Simulation summary

| compound | space group | case | functional | calculated smallest direct gap [eV] |
|---|---|---|---|---|
| TiSi2C3 | I-4m2, tetragonal | biaxial ε_∥ = -0.5%, (001) plane | hybrid DFT (HSE06) | 1.696 |